Calculated properties

Task: estimate the HSE06 on r²SCAN geometries result for a Zn atom (bonded to 4 O; 2.81 Å from the defect) at interstitial H (charge +1; as a hydroxyl; nearest metals Zn at 2.4 Å, Zn at 2.6 Å, Zn at 2.6 Å, Zn at 2.8 Å and Zn at 2.9 Å) in amorphous InZnO_x (In/Zn = 1/5) (remark: such values missed their lab check; a learned potential made the glass; includes a lasting rearrangement of the glass).
Answer: quadrupole coupling C_Q of ⁶⁷Zn 21.5 MHz

Task: estimate the r2SCAN meta-GGA result for a Zn atom (neighbours O at 2.03, 2.03 and 2.05 Å; H at 1.54 Å; nearest metal Zn at 2.67 Å; 1.54 Å from the defect) at an O vacancy with one H 2.2 Å away (charge -1; as H on metal; the missing O was bonded to 1 In and 3 Zn; the metals nearest to the vacant site are Zn at 1.5 Å, In at 1.9 Å, Zn at 2.4 Å, Zn at 2.5 Å and Zn at 3.7 Å) in amorphous In-Ga-Zn oxide (In:Ga:Zn = 2:1:2) (remark: such values missed their lab check; a learned potential made the glass; metals trap two of the electrons, and in HSE06 such forms are almost never as stable as charge +1).
Answer: quadrupole coupling C_Q of ⁶⁷Zn -31.6 MHz and field-gradient asymmetry η 0.77

Task: estimate the r²SCAN with semicore states result for a Zn atom (bonded to 4 O at 1.86 to 2.35 Å) in amorphous GaZnO_x (Ga/Zn = 5/1) (pristine structure from quench run 7) (remark: such values missed their lab check; a learned potential made the glass).
Answer: quadrupole coupling C_Q of ⁶⁷Zn 46.2 MHz

Task: estimate the r2SCAN meta-GGA result for a Zn atom (bonded to 4 O; 3.96 Å from the defect) at interstitial H (charge +1; as a hydroxyl; nearest metals Zn at 2.3 Å, Ga at 2.6 Å, Ga at 2.7 Å, In at 2.9 Å and Zn at 2.9 Å) in amorphous In-Ga-Zn oxide (In:Ga:Zn = 1:1:4) (remark: such values missed their lab check; a learned potential made the glass).
Answer: quadrupole coupling C_Q of ⁶⁷Zn -30.7 MHz and field-gradient asymmetry η 0.28

Task: estimate the r2SCAN meta-GGA result for a Zn atom (neighbours O at 1.92, 1.95 and 2.06 Å; H at 1.59 Å; nearest metal Zn at 2.82 Å; 1.59 Å from the defect) at interstitial H (charge -1; as H on metal; nearest metals Zn at 1.6 Å, Zn at 1.7 Å, Ga at 2.5 Å, Zn at 2.9 Å and Zn at 2.9 Å) in amorphous GaZnO_x (Ga/Zn = 1/2) (remark: such values missed their lab check; a learned potential made the glass; usually not the lowest form at this charge; includes a lasting rearrangement of the glass).
Answer: quadrupole coupling C_Q of ⁶⁷Zn -21.0 MHz and field-gradient asymmetry η 0.48

Q: What does r2SCAN meta-GGA give for a Zn atom (bonded to 4 O; 3.53 Å from the defect) at an O vacancy (charge 0; the missing O was bonded to 1 Ga and 2 Zn; nearest metals Ga at 1.5 Å, Zn at 1.5 Å, Zn at 1.8 Å, Ga at 3.1 Å and Zn at 3.2 Å) in amorphous Ga-Zn oxide (Ga:Zn = 1:5) (remark: such values missed their lab check; a learned potential made the glass)?
A: The quadrupole coupling C_Q of ⁶⁷Zn is -16.5 MHz and the field-gradient asymmetry η is 0.56.

Q: What does LAK on r²SCAN geometries give for a Zn atom (bonded to 4 O; 3.45 Å from the defect) at interstitial H (charge +1; as a hydroxyl; nearest metals Ga at 2.3 Å, Zn at 2.5 Å, Zn at 2.5 Å, Ga at 2.9 Å and Ga at 3.1 Å) in amorphous GaZnO_x (Ga/Zn = 2/1) (remark: such values missed their lab check; a learned potential made the glass)?
A: The quadrupole coupling C_Q of ⁶⁷Zn is 5.7 MHz.

Task: estimate the HSE06 on r²SCAN geometries result for a Zn atom (bonded to 5 O; 3.00 Å from the defect) at an O vacancy holding one H (charge +1; as H on metal; the missing O was bonded to 1 In and 3 Zn; nearest metals In at 1.8 Å, Zn at 2.1 Å, Zn at 2.2 Å, Zn at 2.2 Å and In at 3.3 Å) in amorphous InZnO_x (In/Zn = 1/3) (remark: such values missed their lab check; a learned potential made the glass).
Answer: quadrupole coupling C_Q of ⁶⁷Zn -15.3 MHz

Q: What does HSE06 on r²SCAN geometries give for a Zn atom (bonded to 4 O; 3.50 Å from the defect) at interstitial H (charge +1; as a hydroxyl; nearest metals Zn at 2.4 Å, Zn at 2.4 Å, Zn at 2.4 Å, Zn at 2.7 Å and Ga at 2.7 Å) in amorphous GaZnO_x (Ga/Zn = 1/1) (remark: such values missed their lab check; a learned potential made the glass; the sign means little, as η is near 1)?
A: The quadrupole coupling C_Q of ⁶⁷Zn is -15.4 MHz.

Q: What does r2SCAN meta-GGA give for a Zn atom (bonded to 5 O; 3.01 Å from the defect) at interstitial H (charge +1; as a hydroxyl; nearest metals Zn at 2.4 Å, Ga at 2.5 Å, In at 2.7 Å, Zn at 2.8 Å and Zn at 2.9 Å) in amorphous phase of In-Ga-Zn-O with 1:2:1 cation stoichiometry (remark: such values missed their lab check; a learned potential made the glass)?
A: The quadrupole coupling C_Q of ⁶⁷Zn is 28.1 MHz and the field-gradient asymmetry η is 0.26.

Task: estimate the LAK on r²SCAN geometries result for a Zn atom (bonded to 4 O; 3.29 Å from the defect) at interstitial H (charge -1; as H on metal; nearest metals Zn at 1.6 Å, Zn at 1.8 Å, Ga at 2.5 Å, Zn at 3.1 Å and Zn at 3.3 Å) in amorphous phase of In-Ga-Zn-O with 1:3:6 cation stoichiometry (remark: such values missed their lab check; a learned potential made the glass; usually not the lowest form at this charge).
Answer: quadrupole coupling C_Q of ⁶⁷Zn -15.7 MHz

Q: What does r2SCAN meta-GGA give for a Zn atom (with a share of the trapped electrons; neighbours O at 1.96, 2.07 and 2.07 Å; nearest metal Zn at 2.75 Å; 1.81 Å from the defect) at an O vacancy with one H 3.3 Å away (charge -1; as H on metal; the missing O was bonded to 2 In and 2 Zn; the metals nearest to the vacant site are In at 1.6 Å, Zn at 1.8 Å, Zn at 2.0 Å, Zn at 2.3 Å and Zn at 3.6 Å) in amorphous phase of In-Ga-Zn-O with 5:1:6 cation stoichiometry (remark: such values missed their lab check; a learned potential made the glass; it may ionize in a larger cell; metals trap two of the electrons, and in HSE06 such forms are almost never as stable as charge +1)?
A: The quadrupole coupling C_Q of ⁶⁷Zn is -14.8 MHz and the field-gradient asymmetry η is 0.59.

Q: What does r2SCAN meta-GGA give for a Zn atom (bonded to 4 O; 3.51 Å from the defect) at interstitial H (charge -1; as a hydroxyl; nearest metals Zn at 2.3 Å, Zn at 2.6 Å, In at 2.7 Å, In at 2.7 Å and In at 3.0 Å) in amorphous InZnO_x (In/Zn = 5/1) (remark: such values missed their lab check; a learned potential made the glass; it may ionize in a larger cell; metals trap two of the electrons, and in HSE06 such forms are almost never as stable as charge +1; includes a lasting rearrangement of the glass)?
A: The quadrupole coupling C_Q of ⁶⁷Zn is -22.9 MHz and the field-gradient asymmetry η is 0.55.

Task: estimate the HSE06 on r²SCAN geometries result for a Zn atom (bonded to 4 O; 3.72 Å from the defect) at an O vacancy holding one H (charge -1; as H on metal; the missing O was bonded to 2 Ga and 1 Zn; nearest metals Ga at 1.5 Å, Ga at 1.7 Å, Zn at 2.1 Å, Zn at 3.2 Å and Zn at 3.4 Å) in amorphous phase of In-Ga-Zn-O with 1:1:2 cation stoichiometry (remark: such values missed their lab check; a learned potential made the glass; metals trap two of the electrons, and in HSE06 such forms are almost never as stable as charge +1).
Answer: quadrupole coupling C_Q of ⁶⁷Zn -14.5 MHz

Task: estimate the r2SCAN meta-GGA result for a Zn atom (neighbours O at 1.90, 1.91 and 1.93 Å; nearest metal Zn at 2.97 Å; 2.21 Å from the defect) at an O vacancy (charge +2; the missing O was bonded to 3 In and 1 Zn; nearest metals In at 2.2 Å, Zn at 2.2 Å, In at 2.5 Å, In at 2.5 Å and Zn at 3.2 Å) in amorphous In-Zn oxide (In:Zn = 1:2) (remark: such values missed their lab check; a learned potential made the glass; includes a lasting rearrangement of the glass).
Answer: quadrupole coupling C_Q of ⁶⁷Zn 48.5 MHz and field-gradient asymmetry η 0.23

Q: What does LAK on r²SCAN geometries give for a Zn atom (bonded to 4 O; 3.76 Å from the defect) at an O vacancy with one H 4.6 Å away (charge -1; as H on metal; the missing O was bonded to 3 In and 1 Zn; the metals nearest to the vacant site are In at 1.7 Å, In at 2.3 Å, In at 2.5 Å, In at 2.5 Å and Zn at 3.5 Å) in amorphous InZnO_x (In/Zn = 1/1) (remark: such values missed their lab check; a learned potential made the glass; it may ionize in a larger cell; metals trap two of the electrons, and in HSE06 such forms are almost never as stable as charge +1)?
A: The quadrupole coupling C_Q of ⁶⁷Zn is 26.1 MHz.

Q: What does r2SCAN meta-GGA give for a Zn atom (bonded to 4 O; 2.27 Å from the defect) at interstitial H (charge +1; as a hydroxyl; nearest metals Zn at 2.3 Å, Zn at 2.5 Å, Zn at 2.5 Å, Zn at 2.6 Å and Ga at 2.8 Å) in amorphous phase of In-Ga-Zn-O with 2:1:3 cation stoichiometry (remark: such values missed their lab check; a learned potential made the glass; the sign means little, as η is near 1)?
A: The quadrupole coupling C_Q of ⁶⁷Zn is 25.7 MHz and the field-gradient asymmetry η is 0.91.

Task: estimate the LAK on r²SCAN geometries result for a Zn atom (bonded to 6 O at 2.00 to 2.39 Å) in amorphous phase of In-Ga-Zn-O with 3:1:1 cation stoichiometry (pristine structure from quench run 8) (remark: such values missed their lab check; a learned potential made the glass).
Answer: quadrupole coupling C_Q of ⁶⁷Zn -17.6 MHz

Q: What does LAK on r²SCAN geometries give for a Zn atom (bonded to 4 O; to 5 O without the defect; 3.05 Å from the defect) at an O vacancy (charge +2; the missing O was bonded to 1 In, 2 Ga and 1 Zn; nearest metals Ga at 2.1 Å, Ga at 2.3 Å, In at 2.7 Å, Ga at 3.0 Å and Zn at 3.0 Å) in amorphous phase of In-Ga-Zn-O with 2:1:1 cation stoichiometry (remark: such values missed their lab check; a learned potential made the glass; includes a lasting rearrangement of the glass)?
A: The quadrupole coupling C_Q of ⁶⁷Zn is 29.0 MHz.

Q: What does r²SCAN with semicore states give for a Zn atom (bonded to 4 O at 1.94 to 2.08 Å) in amorphous phase of In-Ga-Zn-O with 3:2:1 cation stoichiometry (pristine structure from quench run 5) (remark: such values missed their lab check; a learned potential made the glass)?
A: The quadrupole coupling C_Q of ⁶⁷Zn is 22.6 MHz.

Q: What does LAK on r²SCAN geometries give for a Zn atom (bonded to 4 O; 3.82 Å from the defect) at an O vacancy with one H 2.8 Å away (charge -1; as H on metal; the missing O was bonded to 1 In, 1 Ga and 2 Zn; the metals nearest to the vacant site are Ga at 1.5 Å, In at 1.8 Å, Zn at 2.7 Å, Zn at 2.9 Å and Zn at 3.0 Å) in amorphous phase of In-Ga-Zn-O with 3:1:2 cation stoichiometry (remark: such values missed their lab check; a learned potential made the glass; it may ionize in a larger cell; metals trap two of the electrons, and in HSE06 such forms are almost never as stable as charge +1)?
A: The quadrupole coupling C_Q of ⁶⁷Zn is 23.8 MHz.

Q: What does LAK on r²SCAN geometries give for a Zn atom (bonded to 4 O; 2.97 Å from the defect) at an O vacancy (charge +2; the missing O was bonded to 1 In, 2 Ga and 1 Zn; nearest metals In at 2.0 Å, Ga at 2.3 Å, Zn at 2.4 Å, Ga at 2.4 Å and In at 2.7 Å) in amorphous phase of In-Ga-Zn-O with 1:3:2 cation stoichiometry (remark: such values missed their lab check; a learned potential made the glass; includes a lasting rearrangement of the glass; the sign means little, as η is near 1)?
A: The quadrupole coupling C_Q of ⁶⁷Zn is 16.0 MHz.